First-principles data

ωB97M-V/SMD//B3LYP-D4 predicts that the aqueous cleavage of the Si-C bond of SiF3-CH2NH2 (a cluster model of a low-k film, as made or after a plasma) by HF2⁻ (3 further explicit waters, etchant at 1 mol/L, associative path) (remark: this method missed its lab check) has an electronic energy of the first intermediate relative to the separated reactants (adduct) of -136.8 kJ/mol, an electronic energy of the second transition state relative to the separated reactants (Si-F forms) of -113.1 kJ/mol, an electronic energy of the second intermediate relative to the separated reactants (adduct) of -166.9 kJ/mol, an electronic energy of the third transition state relative to the separated reactants (Si-C breaks and 3 H transfers) of -28.6 kJ/mol and an electronic energy of the product complex relative to the separated reactants of -260.2 kJ/mol. ωB97M-V/SMD//B3LYP-D4 gives F⁻ cleavage of Si-C in SiF3-CH2Cl(aq), a cluster model of a low-κ film as made or after plasma (plus 3 explicit H2O, etchant conc. 1 M, proceeding associatively) (remark: this method missed its lab check) an electronic energy of the first intermediate relative to the separated reactants (adduct) of -94.6 kJ/mol, an electronic energy of the second transition state relative to the separated reactants (Si-O forms) of -77.9 kJ/mol, an electronic energy of the second intermediate relative to the separated reactants (adduct) of -96.9 kJ/mol, an electronic energy of the third transition state relative to the separated reactants (Si-C breaks and H transfer) of 19.0 kJ/mol and an electronic energy of the product complex relative to the separated reactants of -198.0 kJ/mol. ωB97M-V/SMD//B3LYP-D4 gives the aqueous cleavage of the Y-O bond of YCl2(H2O)-OY(OH)2(H2O) (a cluster model of Y2O3) by H2O2 (keeping its O-O bond) (3 further explicit waters, etchant at 1 mol/L, a path on which the metal first binds the new group) (remark: this method missed its lab check; a structure keeps a stray imaginary mode; includes the metal's uptake of water; the metal may hold too few waters; forms with a further bridge, which can be much lower, were left out) an electronic energy of the first intermediate relative to the separated reactants (with the bond whole and a new group other than water on the metal) of -164.0 kJ/mol.